When the (001) facet of Pd2B (palladium boride) in Pnnm, #58 (7.8 Å film) is calculated with r2SCAN+SOC, the γ_surf is 2.01 J/m².